First-principles data

| Formula | Symmetry | Case | Method | Remark | Result |
|---|---|---|---|---|---|
| Y2PtZn5 | P21/m | - | SOGGA11 | - | density of electronic states g(E) within roughly 0.4 eV on either side of the Fermi level 0.494 states/eV per atom |
| La2NiCuGe2 | P-6m2 | - | r2SCAN+SOC | - | density of electronic states g(E) within roughly 0.4 eV on either side of the Fermi level 0.639 states/eV per atom |
| Co2AgAl2 | R3m | Co_Ag (q = 0), 35-atom cell | r2SCAN+rVV10 | - | density of electronic states g(E) within roughly 0.4 eV on either side of the Fermi level 0.516 states/eV per atom; spin polarization near the Fermi level -34.93 %; cell spin magnetic moment 22.58 μB; largest atomic spin magnetic moment 1.887 μB |
| ScIn2S4 | Imma | Sc_i (q = 0), 28-atom cell | DFT (PBEsol) | - | density of electronic states g(E) within roughly 0.4 eV on either side of the Fermi level 0.268 states/eV per atom |
| Ca2Zn3 | P4/mbm | Cd_Ca, 1 in 12 | WC | - | density of electronic states g(E) within roughly 0.4 eV on either side of the Fermi level 0.539 states/eV per atom |
| MnFeAu4Zn2 | P4/mmm | - | DFT-LDA | - | density of electronic states g(E) within roughly 0.4 eV on either side of the Fermi level 0.614 states/eV per atom; spin polarization near the Fermi level -52.32 %; largest atomic spin magnetic moment 3.554 μB; orbital magnetic moment of the most magnetic element -0.012 μB |
| Mg3Y3IrPt2 | P31m | Va_Mg (q = 0), 27-atom cell | HSE12s | - | density of electronic states g(E) within roughly 0.4 eV on either side of the Fermi level 0.541 states/eV per atom |
| La2Ni2GeAs | P-6m2 | In_Ge, 1 in 4 | MS-PBEl | - | density of electronic states g(E) within roughly 0.4 eV on either side of the Fermi level 0.715 states/eV per atom |
| Ti4Fe3Pd | P4/mmm | Ti_Fe (q = 0) (site 2 of 3), 32-atom cell | DFT (PBEsol) | - | density of electronic states g(E) within roughly 0.4 eV on either side of the Fermi level 0.920 states/eV per atom; spin polarization near the Fermi level 4.61 %; cell spin magnetic moment 1.648 μB; largest atomic spin magnetic moment 0.480 μB |
| L12 TiPd3 | Pm-3m | Sc_Ti, 25% Sc | SCAN | doubtful: the average over energy may be far from the value at the Fermi level itself, and can even change the other way | density of electronic states g(E) within roughly 0.4 eV on either side of the Fermi level 0.287 states/eV per atom |
| Ag3In2Sb2 | P-1 | - | MS0 | doubtful: the cells may differ in a second way, such as a distortion that only some of them made, so their differences needn't come from the stated change | density of electronic states g(E) within roughly 0.4 eV on either side of the Fermi level 0.340 states/eV per atom |
| HfZrPtTe6 | P3m1 | Va_Te (q = 0) (site 4 of 6), 36-atom cell | HSE06+D3(BJ) | - | density of electronic states g(E) within roughly 0.4 eV on either side of the Fermi level 0.230 states/eV per atom |
| Cr2Hf2C3 | R3m | - | DFT (PBEsol) | doubtful | density of electronic states g(E) within roughly 0.4 eV on either side of the Fermi level 0.477 states/eV per atom; spin polarization near the Fermi level 23.11 %; largest atomic spin magnetic moment 0.654 μB |
| HfTiN | P3m1 | - | HSEsol | - | density of electronic states g(E) within roughly 0.4 eV on either side of the Fermi level 0.534 states/eV per atom |
| CoNi3GeSi3 | R3 | Sn_Ge, 1 in 4 | HISS | - | density of electronic states g(E) within roughly 0.4 eV on either side of the Fermi level 0.192 states/eV per atom |
| Y5Ru2Ga | Fmmm | In_Ga, 1 in 4 | N12 | - | density of electronic states g(E) within roughly 0.4 eV on either side of the Fermi level 0.809 states/eV per atom |
| MoCoNi2Si5 | I-4m2 | Re_Mo, 1 in 5 | r2SCAN meta-GGA | - | density of electronic states g(E) within roughly 0.4 eV on either side of the Fermi level 0.414 states/eV per atom |
| AuIn2 | P31m | - | optB88-vdW | - | density of electronic states g(E) within roughly 0.4 eV on either side of the Fermi level 0.410 states/eV per atom |
| La2Rh2In | P4/mbm | Ce_La, 1 in 12 | r2SCAN meta-GGA | - | density of electronic states g(E) within roughly 0.4 eV on either side of the Fermi level 0.646 states/eV per atom |
| Nb5Ru | Cmmm | - | r2SCAN meta-GGA | - | density of electronic states g(E) within roughly 0.4 eV on either side of the Fermi level 0.805 states/eV per atom |
| trinickel silicide | I4/mmm | - | DFT (PBEsol) | - | density of electronic states g(E) within roughly 0.4 eV on either side of the Fermi level 0.935 states/eV per atom |
| L12 titanium trialuminide | Pm-3m | Mg_Al, 1 in 24 | HSE06 hybrid DFT | - | density of electronic states g(E) within roughly 0.4 eV on either side of the Fermi level 0.431 states/eV per atom |
| CaAg2Ga2 | P4/nmm | Va_Ga (q = 0) (4-fold site), 30-atom cell | HSE06 hybrid DFT | - | density of electronic states g(E) within roughly 0.4 eV on either side of the Fermi level 0.394 states/eV per atom |
| hR24-tungsten triboride | - | vanadium on the W site, 25% V | r2SCAN meta-GGA | - | density of electronic states g(E) within roughly 0.4 eV on either side of the Fermi level 0.104 states/eV per atom |